First-principles data

[r2SCAN] rutile GeO2 (#136), arsenic-aluminum pair (As_{Ge}–Al_{Ge}), charge 0, atom: As with 6 O at 1.80 to 1.87 Å, part of the defect: ground-state Bader charge of As = 2.79 e
[r2SCAN] wurtzite GaN (#186), zinc-arsenic pair (Zn_{Ga}–As_{N}), charge -1, atom: As with 3 Ga at 2.24 to 2.25 Å and 1 Zn at 2.26 Å, part of the defect: ground-state Bader charge of As = -0.94 e
[r2SCAN] ZB GaAs, oxygen-magnesium pair (O_{As}–Mg_{Ga}), charge -2, atom: As with 3 Ga at 2.42 to 2.44 Å and 1 Mg at 2.69 Å, 2.7 Å from the defect: ground-state Bader charge of As = -0.86 e, Bader charge difference Δq of As (defective minus pristine crystal) = -0.19 e
[r2SCAN] zinc-blende AlAs (#216), silicon-silicon pair (Si_{Al}–Si_{Al}), charge 0: Bader charge on a single As atom at 1.8 Å from the defect centre = -1.41 e, As Bader charge (mean of 2 atoms, 2.5 Å from defect centre) = -1.73 e, Bader charge on a single As atom at 3.4 Å from the defect centre = -1.73 e, Al Bader charge (mean of 2 atoms, 3.4 Å from defect centre) = 1.98 e, Bader charge on a single Al atom at 3.7 Å from the defect centre = 1.97 e, As Bader charge (mean of 2 atoms, 3.8 Å from defect centre) = -1.70 e
[r2SCAN] CuAu-I ordered In0.5Ga0.5As, substitutional palladium impurity at the gallium site (Pd_{Ga}), In and Ga in alternate (001) planes (the real alloy is mostly random), charge -1, atom: As with 1 Ga at 2.42 Å, 1 Pd at 2.44 Å and 2 In at 2.63 Å, 2.4 Å from the defect: ground-state Bader charge of As = -0.48 e, Bader charge difference Δq of As (defective minus pristine crystal) = 0.21 e
[r2SCAN on r2SCAN+rVV10 geometries] hydroxylated monoclinic ZrO2(-111), with 4.5 bridging OH per nm², As atom (bonded to 3 H, and to Zr of the surface) of intact adsorbed AsH3, coverage 0.75 per nm²: Bader charge on As in the ground state = 0.70 e, final-state Bader charge of As, including the core-hole charge = 0.56 e, number of electrons gained by the adsorbate on core-hole formation from Bader analysis, which overestimates the charge transfer = 0.15